Calculated properties

the reaction AlH3(N(CH3)3)* → AlH2(N(CH3)3)* + H* on Mo(110) precovered with 5.3 Br per nm² (surface cell area 1.12 nm²) was studied in optB88-vdW//rev-vdW-DF2 (remark: the same calculation in rev-vdW-DF2 missed its lab check on clean surfaces' barriers; the layer rearranges into a higher form than its reference, and a lower one may exist), where its apparent activation energy relative to the gas-phase reactant equals -2.56 eV and its E<sub>TS</sub>(covered) − E<sub>TS</sub>(clean), both relative to the gas phase equals 0.77 eV.
the splitting of surface-bound N<sub>2</sub>H<sub>4</sub> into 2 surface-bound NH<sub>2</sub> fragments on rhodium(111) with a pre-existing chlorine coverage of 4.0 atoms per nm² (surface cell area 1.01 nm²) was studied in optB88-vdW//rev-vdW-DF2 (remark: the same calculation in rev-vdW-DF2 missed its lab check on clean surfaces' barriers; any barrier to entering the layer is left out), where its apparent activation energy relative to the gas-phase reactant equals -1.21 eV.
Within optB88-vdW//rev-vdW-DF2, Ru(CO)<sub>5</sub>* → Ru(CO)<sub>4</sub>* + CO* on Ru(0001) (remark: the same calculation in rev-vdW-DF2 missed its lab check; it probably has a faster way to split; a reactant or product has no intact minimum) is found to have an apparent activation energy relative to the gas-phase reactant of -4.31 eV.
the reaction Ir(acac)3* → Ir(acac)2* + acac* on Ir(111) precovered with 1.9 acac per nm² (1.61 nm² cell, acac: acetylacetonate) was studied in RPBE//rev-vdW-DF2 (remark: the barrier may be too high, as the path starts above the reactants' lowest state; DFT didn't follow the whole path), where its apparent activation energy relative to the gas-phase reactant equals 6.37 eV.
the reaction Ru(EtCp)2* → Ru(EtCp)* + (EtCp)* on Ru/Si-terminated CsCl-type RuSi(110) was studied in RPBE//rev-vdW-DF2 (remark: the saddle is mainly another motion than the bond's breaking), where its apparent activation energy relative to the gas-phase reactant equals 3.11 eV.
Within rev-vdW-DF2, CH<sub>3</sub>NH<sub>2</sub>* → CH<sub>3</sub>* + NH<sub>2</sub>* on Al-terminated RuAl(100) (remark: this method missed its lab check) is found to have an apparent activation energy relative to the gas-phase reactant of 0.69 eV.
the reaction CH3I* → CH3* + I* on Si-terminated CoSi2(111) was studied in RPBE//rev-vdW-DF2, where its apparent activation energy relative to the gas-phase reactant equals 0.97 eV.
Within rev-vdW-DF2, the reaction Mo(N(CH3)2)4* → Mo(CH3NCH2)(N(CH3)2)3* + H* on Si-terminated tetragonal MoSi2(112) precovered with 15.7 Si per nm² (surface cell area 1.65 nm²) (remark: this method missed its lab check on clean surfaces' barriers; the barrier may be too high, as the path starts above the reactants' lowest state; the layer rearranges into a lower form than its reference; the search may have missed a lower arrangement of the layer; the layer is metastable) is found to have an apparent activation energy relative to the gas-phase reactant of -1.58 eV.
the reaction AlH(CH3)Cl* → AlHCl* + CH3* on Al/Ir-terminated IrAl(110) was studied in rev-vdW-DF2 (remark: this method missed its lab check), where its apparent activation energy relative to the gas-phase reactant equals -2.25 eV.
Within r2SCAN+rVV10//rev-vdW-DF2, the decomposition of adsorbed Si<sub>2</sub>H<sub>6</sub> to adsorbed SiH<sub>3</sub>SiH<sub>2</sub> and adsorbed H on silicon-terminated C54 TiSi<sub>2</sub>(111) with 10.3 preadsorbed chlorine atoms per square nanometer (surface cell area 1.36 nm²) (remark: the same calculation in rev-vdW-DF2 missed its lab check on clean surfaces' barriers; the layer has a lower arrangement that the search missed; the barrier may be too high, as the path starts above the reactants' lowest state; the surface itself rearranges; counts from the reactant's rearranged layer; the top may be too high, as its layer is in a higher form than the reactant's; may include a further rebuilding of the surface) is found to have an apparent activation energy relative to the gas-phase reactant of 1.35 eV.
Within r2SCAN+rVV10//rev-vdW-DF2, Br<sub>2</sub>* → 2 Br* on the Si-terminated (10-12) surface of TaSi<sub>2</sub> (remark: the same calculation in rev-vdW-DF2 missed its lab check; the saddle is mainly another motion than the bond's breaking; a reactant or product has no intact minimum) is found to have an apparent activation energy relative to the gas-phase reactant of -0.79 eV.
the reaction Cu(hfac)2* → Cu(CF3C(O)CC(CF3)O)(hfac)* + H* on Al-terminated θ-CuAl2(001) precovered with 3.8 C2H5 per nm² (1.83 nm² cell, hfac: hexafluoroacetylacetonate) was studied in r2SCAN+rVV10//rev-vdW-DF2 (remark: the same calculation in rev-vdW-DF2 missed its lab check on clean surfaces' barriers; the barrier may be too high, as the path starts above the reactants' lowest state; the layer rearranges into a higher form than its reference, and a lower one may exist), where its apparent activation energy relative to the gas-phase reactant equals -2.92 eV.
Within RPBE//rev-vdW-DF2, surface decomposition of SiHBr<sub>3</sub>* to SiBr<sub>3</sub>* + H* on the Si termination of Mo<sub>3</sub>Si(110) (remark: the barrier may be too low, as DFT didn't follow the whole path; it probably has a faster way to split) is found to have an apparent activation energy relative to the gas-phase reactant of 0.79 eV.
SiH<sub>3</sub>OC(CH<sub>3</sub>)(CHC(CH<sub>3</sub>)(O))(a) → acac(a) + SiH<sub>3</sub>(a) on NiSi (111) with Ni/Si termination (acac: acetylacetonate) was studied in optB88-vdW//rev-vdW-DF2 (remark: the same calculation in rev-vdW-DF2 missed its lab check), where its apparent activation energy relative to the gas-phase reactant equals -1.80 eV.
the reaction HI* → H* + I* on Al/Ni-terminated NiAl(110) precovered with 4.3 I per nm² (surface cell area 0.94 nm²) was studied in r2SCAN+rVV10//rev-vdW-DF2 (remark: the same calculation in rev-vdW-DF2 missed its lab check on clean surfaces' barriers; any barrier to entering the layer is left out; the top lies below the separated reactants or products), where its apparent activation energy relative to the gas-phase reactant equals -0.29 eV.
Within RPBE//rev-vdW-DF2, W(110): cyclo[CH<sub>2</sub>CH<sub>2</sub>CH<sub>2</sub>CH<sub>2</sub>CH<sub>2</sub>CH<sub>2</sub>]* → cyclo[CH<sub>2</sub>CH<sub>2</sub>CH<sub>2</sub>CH<sub>2</sub>CH<sub>2</sub>CH]* + H* is found to have an apparent activation energy relative to the gas-phase reactant of 1.28 eV.